First-principles data

NiO<sub>6</sub>PoSr<sub>2</sub> [C2/m, no. 12], Se on the O site (SeO) (5-fold site), 1/18 substitution | mBEEF (remark: doubtful: it includes the strain energy of another functional's geometry) | ΔE<sub>sub</sub>: 3.8 eV
CuGa<sub>5</sub> [I4/mcm, no. 140], Co on the Cu site (CoCu), 1/4 substitution | LDA (remark: doubtful: it includes the strain energy of another functional's geometry) | ΔE<sub>sub</sub>: -1.3 eV
L21 Co<sub>2</sub>FeGa, Zn on the Fe site (ZnFe), 1/8 substitution | r2SCAN | ΔE<sub>sub</sub>: 1.2 eV
beta-molybdenum diboride, Zr on the Mo site (ZrMo), 1/8 substitution | LDA (remark: doubtful: it includes the strain energy of another functional's geometry) | ΔE<sub>sub</sub>: -0.5 eV
Ta4WTe10 [Cm], Br substituting for Te (site 5 of 10), 1 in 30 | SG4 (remark: doubtful: it includes the strain energy of another functional's geometry) | ΔE<sub>sub</sub>: -0.7 eV
GdNi<sub>2</sub> [Fd-3m, no. 227], Y on the Gd site (YGd), 1/8 substitution | PBEsol | ΔE<sub>sub</sub>: 0.0 eV
MgNZr<sub>3</sub> [Pm-3m, no. 221], Bi on the Zr site (BiZr), 1/24 substitution | LDA (remark: doubtful: it includes the strain energy of another functional's geometry) | ΔE<sub>sub</sub>: 3.0 eV
O<sub>4</sub>WZn<sub>2</sub> [C2/c, no. 15], P on the O site (PO) (3-fold site), 1/16 substitution | HSE06 (remark: doubtful: it includes the strain energy of another functional's geometry) | ΔE<sub>sub</sub>: 5.4 eV
Cr<sub>3</sub>Ga<sub>2</sub>Mn [P4mm, no. 99], Sn on the Ga site (SnGa) (next to 6 Cr, 4 Ga and 4 Mn), 1/8 substitution | HSE06 (remark: doubtful: it includes the strain energy of another functional's geometry) | ΔE<sub>sub</sub>: 1.3 eV
AcO<sub>3</sub>Sc [Imma, no. 74], Sr on the Ac site (SrAc), 1/8 substitution | r2SCAN | ΔE<sub>sub</sub>: 3.9 eV
AgSb<sub>4</sub>Sn<sub>5</sub> [Fmmm, no. 69], In on the Sn site (InSn) (next to 1 Ag and 5 Sb), 1/15 substitution | PBEsol | ΔE<sub>sub</sub>: 0.1 eV
Ga<sub>3</sub>Ir<sub>4</sub>NiY<sub>2</sub> [C222, no. 21], Rh on the Ir site (RhIr) (site 1 of 3), 1/12 substitution | PBEsol | ΔE<sub>sub</sub>: -0.3 eV
Cs3MgH5 [I4/mcm], Bi substituting for Mg, 1 in 4 | HSE06 (remark: doubtful: it includes the strain energy of another functional's geometry) | ΔE<sub>sub</sub>: 2.9 eV
LaMgNi<sub>2</sub>P<sub>2</sub> [P-3m1, no. 164], Al on the Mg site (AlMg), 1/4 substitution | PBEsol | ΔE<sub>sub</sub>: -0.1 eV
ZrS (zirconium monosulfide) [P4/nmm, no. 129], O on the S site (OS), 1/16 substitution | r2SCAN+D3(BJ) | ΔE<sub>sub</sub>: -0.7 eV
chalcopyrite copper gallium telluride [I-42d, no. 122], Mn on the Ga site (MnGa), 1/10 substitution | r2SCAN | ΔE<sub>sub</sub>: 0.0 eV
Ca<sub>2</sub>Ge<sub>3</sub>Pt [P6/mmm, no. 191], Ga on the Ge site (GaGe), 1/12 substitution | PET-OMat-S (machine-learned potential) | ΔE<sub>sub</sub>: 0.1 eV
NbRhCoGa [F-43m], Zn substituting for Ga, 1 in 8 | PBEsol | ΔE<sub>sub</sub>: 0.4 eV
Cd<sub>5</sub>MgTe<sub>6</sub> [P2, no. 3], In on the Cd site (InCd) (site 3 of 3), 1/10 substitution | HSE06 (remark: doubtful: it includes the strain energy of another functional's geometry) | ΔE<sub>sub</sub>: 1.2 eV
GeTi<sub>2</sub> [I4/mcm, no. 140], Al on the Ge site (AlGe), 1/8 substitution | LDA (remark: doubtful: it includes the strain energy of another functional's geometry) | ΔE<sub>sub</sub>: 1.3 eV
TiCr2Mn [F-43m], V substituting for Cr (next to 4 Cr and 4 Ti), 1 in 16 | PBEsol | ΔE<sub>sub</sub>: 0.0 eV
Au<sub>3</sub>BaGa<sub>2</sub> [P6/mmm, no. 191], In on the Au site (InAu), 1/18 substitution | r2SCAN+SOC (remark: doubtful: it includes the strain energy of another functional's geometry) | ΔE<sub>sub</sub>: 0.4 eV
Sr2SnO4 [P42/ncm], Mn substituting for Sn, 1 in 4 | PBEsol (remark: doubtful) | ΔE<sub>sub</sub>: -0.2 eV
orthorhombic LaGaO3 [Pnma], Cd substituting for Ga, 1 in 8 | HSE06 | ΔE<sub>sub</sub>: 5.1 eV
thortveitite-type indium germanate [C2/m, no. 12], Te on the Ge site (TeGe), 1/6 substitution | r2SCAN+rVV10 | ΔE<sub>sub</sub>: 3.4 eV
Ag<sub>2</sub>Ba<sub>2</sub>Se<sub>5</sub>Th [C2/m, no. 12], Sr on the Ba site (SrBa), 1/6 substitution | HSE06 (remark: doubtful: it includes the strain energy of another functional's geometry) | ΔE<sub>sub</sub>: 0.4 eV
2H-WTe2 [P63/mmc], Ce substituting for W, 1 in 8 | rVV10 | ΔE<sub>sub</sub>: -1.1 eV
Rb3PdF5 [P4/mbm], O substituting for F (next to 4 Rb), 1 in 20 | r2SCAN+D3(BJ)-ATM | ΔE<sub>sub</sub>: 4.6 eV
AgInMg<sub>2</sub>Te<sub>4</sub> [I-42m, no. 121], Pb on the In site (PbIn), 1/5 substitution | AM05 (remark: doubtful: it includes the strain energy of another functional's geometry) | ΔE<sub>sub</sub>: 1.0 eV
RbCl2F [Cm], Br substituting for F, 1 in 9 | r2SCAN | ΔE<sub>sub</sub>: 1.6 eV
Al<sub>2</sub>C<sub>4</sub>Ta<sub>5</sub>Zr [P-3m1, no. 164], Hf on the Ta site (HfTa) (site 3 of 3), 1/20 substitution | HSE06 | ΔE<sub>sub</sub>: -0.5 eV
Sc<sub>3</sub>Te<sub>4</sub> [Cmmm, no. 65], Cl on the Te site (ClTe) (5-fold site), 1/16 substitution | r2SCAN+SOC (remark: doubtful: it includes the strain energy of another functional's geometry) | ΔE<sub>sub</sub>: -0.1 eV